Simulation summary

Compound; Space group; System; Method; Remark; Specific surface energy [J/m²]
Al3As2P; P3m1, No. 156; (11-20) surface plane, 9.9 Å film; PBE+D3; doubtful: it includes the strain energy of another functional's geometry; 0.94